First-principles data

We ran r2SCAN on r2SCAN+rVV10 geometries on a surface In atom (bonded to 5 O, and to N of the adsorbate; 1.2 Å below the adsorbate-free surface's top heavy atom) beside intact adsorbed SiMe3(NMe2) on C-type (bixbyite) In2O3(111) without adsorbates (coverage 0.56 per nm²) and found that its atoms-in-molecules (AIM) charge on In in the ground state is 1.90 e and its Bader charge on In in the core-hole state, including the charge of the hole is 2.31 e.

We ran r2SCAN on brittle cleavage along a (10-10) sheet of In solutes occupying Ga lattice sites in gallium mononitride (P63mc) (wurtzite structure, 1.51 In per nm² or 1 per 4 primitive cells of the plane, neutral cell, cut between atomic planes 1.84 Å apart, with Ga and N outermost on both sides, with In on the relaxed surface after cleaving) and found that its QTAIM atomic charge q(In) is 1.46 e, its shortest In-N interatomic distance is 2.029 Å and its height h_In above the highest host surface atom is -0.05 Å.

When an In atom (in CH3In; bonded to C, and to C and Si of the surface) of reacted InMe3 (split into CH3In (on C and Si), CH3 (on Si) and CH3 (on C)) on bare 4H-SiC(11-20) (coverage 0.93 per nm²) is calculated with r2SCAN on r2SCAN+rVV10 geometries (remark: other products may be lower), the atoms-in-molecules (AIM) charge on In in the ground state is 0.88 e, the Bader charge on In in the core-hole state, including the charge of the hole is 1.04 e and the screening electrons gained by the adsorbate with the core hole (Bader count, which overstates charge transfer) is 0.62.

We ran r2SCAN on brittle cleavage along a (111) sheet of In solutes occupying Cu lattice sites in copper (Fm-3m) (6.03 In per nm² or 1 per 3 primitive cells of the plane, neutral cell, cut between atomic planes 2.06 Å apart, with In in the crystal before cleaving) and found that its QTAIM atomic charge q(In) is 0.41 e, its shortest In-Cu interatomic distance is 2.527 Å and its length increase ΔL perpendicular to the sheet is 0.34 Å.